Computed values

dissociation of adsorbed CH₃CHCHC into adsorbed CH₃CCHC and H on the Co/Si-terminated CoSi₂(110) surface
functional: rev-vdW-DF2
remark: this method missed its lab check
energy barrier for the surface reaction from the adsorbed initial state: 0.48 eV

m-HfO₂, complex of a F interstitial defect and a Ca atom occupying a Hf lattice site, N↑ − N↓ equivalent to 0 μB at q = -1 and 1 μB at q = -2
functional: HISS
remark: the same atoms are lower as another defect; a lower electronic state was found; it has rearranged away from the named sites; one charge is never the lowest (negative U); the host also self-traps holes; such barriers missed their lab check, and real ones can be far lower
classical hole-capture energy barrier from the crossing of the configuration-coordinate curves, initial charge -2: 0.00 eV

La on Si's site with added H near the interface of nitrided SiO2 on the polar faces of 4H-SiC, 2.9 Å inside 4H-SiC at interface 1 with nitrided SiO₂ (Si face, (0001))
functional: HISS
remark: one site in one model; one charge is only metastable; not checked against measurements
ε(-1/-2) − E_VBM, 4H-SiC: 3.69 eV

reaction Ru(CH2CHCH2)2(cod)* → Ru(CH2CHCH2)(CH2CCH2)(cod)* + H* on Ru(0001) precovered with 7.5 O per nm², 1.59 nm² cell, cod: 1,5-cyclooctadiene
functional: harmonic transition-state theory on r2SCAN+rVV10//rev-vdW-DF2
remark: the same calculation in rev-vdW-DF2 missed its lab check on clean surfaces' barriers; any barrier to entering the layer is left out; may be too fast, as any rise to the separated fragments isn't counted
log10 γ (reaction probability per gas-phase collision with the surface, no blocking by the layer, 300 °C): 0.0

hexagonal HfB₂ (P6/mmm, no. 191), O trapped at a vacancy of B, oxygen uptake from gaseous O₂ at a site bordered by 1 B, counting the cost of creating the vacancy by moving one B to its elemental phase
functional: PBEsol on rescaled r2SCAN geometries
remark: not checked against measurements
solution energy without ZPE correction: 1.86 eV
dissolution energy with r2SCAN zero-point correction: 1.90 eV

amorphous In-Ga-Zn oxide (In:Ga:Zn = 3:1:1), In atom (bonded to 4 O at 1.99 to 2.10 Å), defect-free, quenched sample 6
functional: HSE06 on r2SCAN geometries
remark: such values missed their lab check, which had only other elements; a learned potential made the glass
¹¹⁵In NMR quadrupolar coupling parameter C_Q: -291 MHz

Si–N bond cleavage in Si(CH₃)(OH)₂-NHSiH₃ (SiCN cluster model) by HF₂⁻ and NH₄⁺ in aqueous solution, associative reaction path, 1 M etchant as a preformed complex, 3 added explicit waters
functional: PBE0-D3(BJ)/SMD//B3LYP-D4
remark: this method missed its lab check; the change with temperature is unreliable; ωB97M-V's Si-N barriers are far below those from measured etch rates
log10 of the Eyring rate constant per bond (s⁻¹) at 80 °C and 1 M preassociated etchant: 2.2

amorphous InGaZnO₄ with 6.9 OH groups per square nanometer, reaction O-H* + SiMe3(NMe2) → O-SiMe3* + HNMe2 (first ligand exchange), 1.16 nm² surface cell
functional: rev-vdW-DF2//r2SCAN+rVV10
remark: r2SCAN+rVV10 missed its lab check on barriers; one patch of a glass that a learned potential made
E_a, largest rise from a local minimum to a saddle point: 0.60 eV
ΔE_TS with reactants at infinite separation as reference: -0.29 eV
reverse reaction barrier, largest minimum-to-saddle-point rise: 1.02 eV

clean (100) facet of the cubic polymorph of TaN (distorted structure), C atom (in CF2; bonded to 2 F, and to 2 Ta of the surface) of reacted CF3 (split into CF2 (on Ta) and F (on Ta)), areal coverage of 0.65 per square nanometer
functional: PBEsol ΔSCF on r2SCAN+rVV10 geometries
remark: its lab check passed, but had no case like this; the thin slab distorts; the surface is metastable, as it has a lower form; the slab is probably too thin, so it may be 0.4 eV off; other products may be lower
BE(C 1s) relative to the Fermi edge with single-line experimental calibration: 286.08 eV

grain-boundary diffusion of Cl in the Σ9 (114)[1-10] symmetric tilt boundary of bcc Mo
functional: GGA-PBEsol
remark: the same calculation in r2SCAN missed its lab check
Arrhenius activation energy for diffusion along [1-10], including any point-defect formation term: 1.23 eV
Arrhenius activation energy for diffusion along [22-1], including any point-defect formation term: 3.07 eV
activation energy difference relative to bulk diffusion, along the easiest direction: -1.93 eV
lowest grain-boundary diffusion activation energy relative to bulk, including the segregation energy: -4.25 eV

one P atom on free-standing monolayer 1H-WS₂ lacking two S atoms, one from each face and as near each other as possible, transition-state structure for through-plane transport
functional: r2SCAN+rVV10
remark: bonds of the sheet break open
net spin magnetisation: 1 Bohr magnetons

hexagonal TaSi₂ (P6₂22, no. 180), vacancy-mediated Os diffusion, replacing tantalum, with a tantalum-site vacancy as its partner
functional: PBEsol on r2SCAN geometries
remark: not checked against measurements
solute–vacancy binding energy (positive = attractive): 0.38 eV

amorphous In-Ga-Zn oxide (In:Ga:Zn = 1:2:1), Zn atom (bonded to 3 O and 1 H; to 4 O without the defect; 1.67 Å from the defect) at an O vacancy holding one H (charge -1; as H on metal; the missing O was bonded to 1 In, 1 Ga and 1 Zn; nearest metals Zn at 1.7 Å, Ga at 1.9 Å, In at 2.6 Å, Ga at 3.0 Å and Ga at 3.4 Å)
functional: LAK on r2SCAN geometries
remark: such values missed their lab check; a learned potential made the glass; it may ionize in a larger cell; metals trap two of the electrons, and in HSE06 such forms are almost never as stable as charge +1
⁶⁷Zn quadrupole coupling constant (C_Q): -10.9 MHz

amorphous In-Ga oxide (In:Ga = 2:1), O atom (bonded to 1 In and 2 Ga at 1.80 to 2.16 Å), defect-free, quenched sample 5
functional: HSE06 on r2SCAN geometries
remark: such values missed their lab check; a learned potential made the glass
¹⁷O C_Q: 5.51 MHz

the aqueous cleavage of the Si-Si bond of Si(SiH3)F2-SiH3 (a cluster model of silicon) by OH⁻, 1 further explicit water, etchant at 1 mol/L, associative path
functional: ωB97M-V/SMD//B3LYP-D4
remark: this method missed its lab check; with so few waters the barrier may be far off
largest free energy barrier at 25 °C measured from the reactants or any preceding minimum: 39.0 kJ/mol
per-bond log10 TST rate (rate in s⁻¹) for 1 M etchant at T = 25 °C: 6.0

Nb adatom on free-standing O-doped 1H-WSe₂ monolayer (one upper-face Se replaced by O), activated state for permeation through the membrane
functional: r2SCAN+rVV10
remark: the highest hop lies on one face, not in the crossing
z coordinate relative to the sheet's mid-plane: -2.48 Å
QTAIM charge of Nb: 1.00 e
Hirshfeld magnetic moment of Nb: 0.82 Bohr magnetons
M_tot: 1 Bohr magnetons
shortest Nb–Se distance d_min: 2.34 Å
shortest Nb–W distance d_min: 2.59 Å

a 6-atom Al cluster on bare RuAl(110), lowest form found, unreacted with the surface
functional: r2SCAN+rVV10
remark: this method missed its lab check; a larger cell may hold a lower, longer shape; the program warned about an electronic state; the slab's magnetism may be an artefact
binding energy per atom relative to isolated adatoms (positive = bound): 0.03 eV
energy required to detach a single atom from the cluster onto the bare surface as an isolated adatom: 0.09 eV
energy per metal atom referenced to the bulk phase of the metal: -0.83 eV
cohesive energy per atom of the adsorbed cluster, including its bonding to the surface, vs. free atoms (positive = bound): 4.56 eV
ΔE of fission into supported clusters of size 4 and 2: 0.23 eV
ΔE of fission into supported clusters of size 3 and 3: -0.08 eV

AlFI₂ adsorbate on NiAl(100), Al-terminated
functional: rev-vdW-DF2
remark: this method missed its lab check
ΔE_ads (negative for stable adsorption): -3.00 eV
formation energy taking Al(s), HF(g), HI(g) and H₂(g) as the reference states: -6.04 eV

monoclinic ZrO2 (P21/c), F on O's site next to Nb on Zr's site, charge +1, spin 1/2, on the O site with 3 Zr at a mean 2.09 Å, about C1 symmetry, nucleus: Zr with 7 O at 2.05 to 2.31 Å, 3.5 Å from the atom with the most spin
functional: r2SCAN on HSE06 geometries
remark: hardly checked against measurements for such a metal; the isotropic part is numerically unsure by about 3 MHz; the isotropic part lacks core polarization; in a test radical the isotropic part was over 25% off the all-electron value
⁹¹Zr isotropic hyperfine coupling constant: -4.43 MHz

amorphous In-Zn-O with In:Zn = 1:3, In atom (bonded to 5 O at 2.10 to 2.20 Å), defect-free, melt-quenched sample 6
functional: r²SCAN
remark: such values missed their lab check, which had only other elements; a learned potential made the glass
¹¹⁵In NMR quadrupolar coupling parameter C_Q: -118 MHz
electric-field-gradient (EFG) asymmetry η: 0.56

amorphous In-Ga-O with In:Ga = 3:1, In atom (bonded to 5 O; 3.77 Å from the defect) at an O vacancy with one H 2.3 Å away (charge -1; as H on metal; the missing O was bonded to 3 In; the metals nearest to the vacant site are In at 1.3 Å, In at 2.0 Å, In at 2.5 Å, In at 3.7 Å and In at 3.8 Å)
functional: r²SCAN
remark: not checked against measurements; a learned potential made the glass; the structure isn't a minimum in HSE06; it may ionize in a larger cell; metals trap two of the electrons, and in HSE06 such forms are almost never as stable as charge +1; without the cell's charged background, about 0.2 eV higher per unit of positive charge; with the core hole its sign may differ
In 1s binding energy shift without final-state effects, relative to the In average in the defect-free film: 0.06 eV
initial-state chemical shift of the In 1s XPS binding energy from the same atom's defect-free value: 0.02 eV

amorphous In-Ga-Zn oxide (In:Ga:Zn = 1:4:1), H atom (neighbours Ga at 1.56 Å (which has 4 O); nearest O at 2.58 and 2.62 Å) at interstitial H (charge -1; as H on metal; nearest metals Ga at 1.6 Å, Zn at 2.7 Å, Ga at 3.1 Å, Ga at 3.2 Å and Zn at 3.3 Å)
functional: HSE06 on r2SCAN geometries
remark: such values missed their lab check, which had only other elements; a learned potential made the glass; usually not the lowest form at this charge
²H NMR quadrupolar coupling parameter C_Q: 0.074 MHz
electric-field-gradient (EFG) asymmetry η: 0.03

aqueous conversion of [MoO3(C7H4O3)(H2O)]²⁻ (distorted octahedral, singlet, ligand bound by 1 carboxyl O and 1 phenolic O) to [MoO3(C7H4O3)]²⁻ (trigonal bipyramidal, singlet, ligand bound by 1 carboxyl O and 1 phenolic O), balanced by liquid water; ligand, in any protonation state: salicylate
functional: PBE0-D3(BJ)/SMD//B3LYP-D4 with no outer waters
remark: not checked against measurements
standard Gibbs free energy change at 25 °C: -15.4 kJ/mol

MgZnO₂:Ga (space group Pmc2₁) with Ga substituting 12.5% of Zn, [Ga_Zn] = 2.6×10²¹ cm⁻³, ordered alloy, periodic dopants in charge state q = 0, undoped lattice parameters from r2SCAN, w/o SOC
functional: TASK on r2SCAN geometries
remark: not checked against measurements
E_F − E_CBM of the pure host at equal electron concentration with a homogeneous compensating background charge: 1.511 eV